{"compound": "monoclinic HfO2", "space_group": "P2_1/c", "system": "Au_Hf, charge 0, spin 1/2, about C1 symmetry, nucleus: O with 2 Hf at 2.07 to 2.10 Å and 1 O at 2.36 Å, with the most spin", "method": "HSE06", "remark": "this charge is never the stable one", "net p spin on the atom (in its PAW sphere) [electrons]": 0.639}